Calculated properties

At the PBEsol ΔSCF on r²SCAN geometries level, Ge on Al's site next to a vacancy of N in wurtzite AlN (P63mc) (charge 0, atom: Al with 3 N at 1.89 to 1.91 Å, 1.8 Å from the defect) (remark: such values missed their lab check, which had only other elements) shows a binding-energy shift of the Al 2p photoemission peak from its position in the defect-free material of -0.11 eV. According to HSE06 ΔSCF on r²SCAN geometries, interstitial Co in alpha-Al2O3 (R-3c) (charge +3, atom: Al with 6 O at 1.81 to 1.97 Å and 1 Co at 2.26 Å, 2.3 Å from the defect) (remark: such values missed their lab check, which had only other elements) has a binding-energy shift of the Al 2p photoemission peak from its position in the defect-free material of 1.37 eV.